formula & symmetry & case & method & result \\
\hline
Cs2LiLuCl6 & R-3m, #166 & -1.2% uniaxial strain along [11-20] & GGA-PBE & directionally averaged hole effective mass (harmonic mean) 1.317 m_0 \\
SnSiO4 & I41md & +2.4% biaxial strain in the (001) plane & GGA-PBEsol & directionally averaged hole effective mass (harmonic mean) 1.491 m_0; strain-induced change in total energy 10.44 meV/atom; mean biaxial stress (tension positive) 6.950 GPa \\